When the combined attack of HF and H₃O⁺ on a GeCl₂(OH)-OGeH₃ cluster representing GeO₂ with Ge–O bond rupture in aqueous medium (3 further explicit waters, etchant at 1 mol/L, its parts already together, associative path) is calculated with ωB97M-V/C-PCM//B3LYP-D4 (remark: this method missed its lab check), the G_rel of the reactant complex (RC) at 25 °C, with the infinitely separated reactants set to zero is 40.4 kJ/mol, the first transition-state free energy with respect to infinitely separated reactants (germanium–fluorine bond formation and hydrogen transfer, 25 °C) is 61.6 kJ/mol, the Gibbs free energy of the first intermediate (adduct) relative to the separated reactants at 25 °C is 43.0 kJ/mol, the ΔG(IM2) relative to isolated reactants (adduct, T = 25 °C) is 18.4 kJ/mol and the ΔG of the product complex vs. separated reactants (25 °C) is 26.6 kJ/mol. We ran DFT (r2SCAN) on Ti/NiSi₂(111), Si-terminated, CaF2-type substrate, one adsorbed Ti atom per cell (cut with its top layer 0.78 Å above the next (Ni) layer, 151 Å² surface cell) (remark: not checked against measurements) and found that its fraction of reflected electrons with conserved in-plane wavevector is 0.76 and its fraction of electrons reflected into a different band is 0.31. When F⁺ fragment ion production via e⁻ + Si₂F₆ → SiF₃SiF₂ + F⁺ + 2e⁻ in the gas phase (parent molecule: hexafluorodisilane) is calculated with PBE0-D3(BJ)//ωB97X-D3(BJ) (remark: not checked against measurements), the thermochemical reaction threshold ΔE(0 K) is 23.99 eV. When the gas-phase reaction Cu(iPr-amd) → CuH + CH3CH(CH3)NC(CH3)NC(CH3)CH3 (iPr-amd: N,N'-diisopropylacetamidinate) is calculated with rev-vdW-DF2//PBE0-D3(BJ) (remark: not checked against measurements), the heat of reaction, ΔH, at 298 K is 106.3 kJ/mol. We ran rev-vdW-DF2 on SiMe2(NMe2)2 adsorbed on Ru(0001), with a quarter layer of O in hcp hollows (2×2) (coverage 0.99 per nm², intact) and found that its shortest H(adsorbate)-Ru(surface) bond length is 1.96 angstrom. When water-induced Si–Ge bond scission in aqueous SiH₂(GeH₃)-GeH₃ (a molecular model of SiGe) (3 further explicit waters, in pure water, associative path) is calculated with DLPNO-CCSD(T)/CBS//B3LYP-D4 plus ωB97M-V/SMD solvation (remark: this method missed its lab check; ωB97M-V's barriers for Ge and SiGe are far above those from measured etch rates), the Gibbs free energy barrier at 25 °C (largest rise from the reactants or any preceding minimum) is 131.0 kJ/mol and the log10 of the Eyring rate constant per bond (s⁻¹) in pure water at 25 °C is -10.2. We ran ωB97M-V//r2SCAN+rVV10 on SiH3(NMe2) adsorbed on Si(100)-(2×1), with one F on each dimer atom (coverage 0.85 per nm², intact) (remark: not checked against measurements; at best metastable, as a reacted form is lower in r2SCAN+rVV10) and found that its adsorption energy, defined as E(adsorbate/surface) − E(surface) − E(free adsorbate) is -0.53 eV. When Co incorporated on the In sublattice in bixbyite indium sesquioxide [Ia3̄] (charge +1, spin 1/2, on the In site with 6 O at a mean 2.18 Å, about S6 symmetry, nucleus: O with 4 In at 2.11 to 2.24 Å, 4.02 Å from the atom with the most spin, mean of 6 alike) is calculated with DD-PBE0 on HSE06 geometries, the ¹⁷O A_iso is -0.86 MHz, the uniaxial hyperfine constant b of the oxygen-17 nucleus (A∥ = a + 2b) is -0.41 MHz, the electric quadrupole interaction constant eQV_zz/h of O-17 is 1.73 MHz and the net unpaired spin inside the atomic Voronoi polyhedron is 0.000 electrons. We ran scalar-relativistic r2SCAN on a pair of neutral C and Rh atoms in vacuum (lowest electronic state found, relative to the separate atoms) (remark: not checked against measurements) and found that its pair potential V(r) at r = 0.15 Å is 8896.4 eV, its pair potential V(r) at r = 0.2 Å is 5249.6 eV, its pair potential V(r) at r = 0.25 Å is 3320.3 eV, its pair potential V(r) at r = 0.3 Å is 2175.2 eV, its pair potential V(r) at r = 0.35 Å is 1475.4 eV and its pair potential V(r) at r = 0.4 Å is 1036.1 eV. When H loss from cyclo[C(CH₃)CH₂CH₂CH₂CH]* to the surface, giving cyclo[C(CH₃)CH₂CH₂CHCH]* + H*, on Pt(111) is calculated with rev-vdW-DF2 (remark: not checked against measurements), the ΔEr (each adsorbed species calculated separately) is -0.26 eV. We ran ωB97M-V/C-PCM//B3LYP-D4 with no outer waters and a literature proton hydration energy on the formation of [LaF(OH)(H₂O)₆]⁺(aq) from [LaF(H₂O)₈]²⁺(aq) with release of H⁺ and H₂O into solution (remark: the same calculation in ωB97M-V/SMD missed its lab check) and found that its −log Ka at 25 °C is 10.8. When *CH₃C(CH)OH → *CH₃C(CH)O + *H on CoSi₂(111) (Si-terminated) is calculated with harmonic transition-state theory on rev-vdW-DF2 (remark: this method missed its lab check on barriers), the log10(kf/s⁻¹) at 200 °C is 9.9, the log10(kf/s⁻¹) at 300 °C is 10.5, the log10(kf/s⁻¹) at 400 °C is 10.9 and the lg(k_rev/s⁻¹) at 300 °C, site-normalised, unit coverages is 3.0. We ran optB86b-vdW on r2SCAN geometries on In incorporated on the Si sublattice in NiSi (nickel monosilicide) [Pnma] (rich limits set by the pure elements or spontaneous vacancies, ignoring other compounds) (remark: not checked against measurements) and found that its heat of solution of bulk indium at the Ni-rich limit is 0.29 eV and its heat of solution of bulk indium at the Si-rich limit is 1.27 eV. When B trapped at a vacancy of Os in OsAl [Pm-3m] (B next to 7 Os and 1 Al, one Al atom moved from its own site to a site of Os, including the vacancy's formation, B taken from B2H6 with release of H2, removed Os referred to the pure element) is calculated with RPBE on rescaled r2SCAN geometries (remark: not checked against measurements), the solution energy E_sol excluding zero-point energy is 1.89 eV and the ΔE_sol (with r2SCAN ZPE correction) is 1.52 eV. When the band of the antisymmetric C-H stretch of CH3 bonded to C (2 modes per cell) at the reacting site after the step EtSH → SEt* + H* (EtSH dissociates at a bond to H) on uncovered (110) face of molybdenum (1.1 nm² cell) is calculated with r2SCAN+rVV10 (remark: not checked against measurements; the product may have lower forms), the IR intensity per cell from the dynamic dipole normal to the surface is 2.9 km/mol. When the reactant-complex minimum on the gas-phase potential energy surface for the addition MoO₂I₂ + H₂O → MoO(OH)₂I₂ (singlet) is calculated with PBE0-D3(BJ)//ωB97X-D3(BJ) (remark: not checked against measurements), the enthalpy minus the summed enthalpies of the isolated reactants, all at 298 K is -27.9 kJ/mol. When the reaction MoF2* → MoF* + F* on Mo/N-terminated β-Mo2N(001) is calculated with harmonic transition-state theory on RPBE//rev-vdW-DF2, the log10(kf/s⁻¹) at 200 °C is 8.4, the log10(kf/s⁻¹) at 300 °C is 9.4, the log10(kf/s⁻¹) at 400 °C is 10.0 and the lg(k_rev/s⁻¹) at 300 °C, site-normalised, unit coverages is 8.2. We ran PW6B95-D3(BJ)//ωB97X-D3(BJ) on the gas-phase adduct of PtCl₂(CO) with Si₂H₆ preceding oxidative addition to form Pt(SiH₃)₂Cl₂(CO) (singlet) (remark: not checked against measurements) and found that its enthalpy minus the summed enthalpies of the isolated reactants, all at 298 K is -133.5 kJ/mol. We ran r2SCAN+rVV10//rev-vdW-DF2 on the reaction AlH(N(CH3)3)* → Al(N(CH3)3)* + H* on Al/Rh-terminated RhAl(110) (remark: the same calculation in rev-vdW-DF2 missed its lab check) and found that its ETS − EIS, with the adsorbed reactant as initial state is 0.04 eV. We ran DFT (r2SCAN) on the complex formed by Al incorporated on the Zr sublattice and a missing O atom in monoclinic zirconium oxide (in its lowest form at each charge) (remark: the supercell may bias an open shell's anisotropy; not checked against measurements) and found that its dE_f/dε for biaxial strain in the (001) plane, tension positive, q = 0 is 111 meV/% and its slope of defect formation energy vs. axial tensile strain, uniaxial stress in the [100] direction, q = 0 is 1 meV/%. When a Ga atom (neighbours O at 1.85, 1.93, 1.97 and 1.99 Å; H at 1.95 Å; nearest metal Zn at 2.90 Å; 1.95 Å from the defect) at interstitial H (charge 0; as H on metal; nearest metals Zn at 1.7 Å, Ga at 1.9 Å, Ga at 2.7 Å, Zn at 2.9 Å and Ga at 2.9 Å) in amorphous Ga-Zn oxide (Ga:Zn = 1:2) is calculated with LAK on r2SCAN geometries (remark: a learned potential made the glass; the structure isn't a minimum in HSE06; the isotropic part lacks core polarization; this form is never the stable one in HSE06), the ⁶⁹Ga Fermi-contact hyperfine constant is -111 MHz, the ⁶⁹Ga principal HFCC (smallest in magnitude) is -100 MHz, the intermediate-magnitude principal component of the gallium-69 hyperfine interaction is -115 MHz and the ⁶⁹Ga HFC tensor principal value of greatest magnitude is -120 MHz. When the gas-phase abstraction HfCl4 + H → HfCl3 + HCl is calculated with transition-state theory with Eckart tunneling on ωB97M-V//ωB97X-D3(BJ) (remark: not checked against measurements; strong spin-orbit coupling is left out), the log10 of the reaction efficiency k/k_coll at 100 °C in the high-pressure limit is -11.1, the log10 of the reaction efficiency k/k_coll at 200 °C in the high-pressure limit is -9.0, the log10 of the reaction efficiency k/k_coll at 300 °C in the high-pressure limit is -7.6 and the log10 of the reaction efficiency k/k_coll at 400 °C in the high-pressure limit is -6.7. We ran PBEsol on r2SCAN geometries on Mo migration by the vacancy mechanism in WC [P-6m2] (on W's site, paired with a vacancy of W) (remark: the same calculation in r2SCAN missed its lab check) and found that its Ea for diffusion at constant cv is 4.00 eV. We ran rev-vdW-DF2 on dissociation of adsorbed SiN(CH₃)₂ into adsorbed N(CH₃)₂ and an adsorbed Si atom on Ni-terminated δ-Ni₂Si(100) (axes b < a < c) (remark: this method missed its lab check) and found that its ETS − EIS, with the adsorbed reactant as initial state is 0.84 eV.